DFT results

At the r²SCAN level, CsRbAgAs [P21/m] (on the lattice of CsRbAgSb) shows a computed smallest direct gap of 0.980 eV.